Computed values

Formula	Space group	Case	Theory	Substitution energy [eV]
D019 Ti3In	P63/mmc	Sn substituting for Ti, 1 in 18	HSE06 hybrid DFT	0.00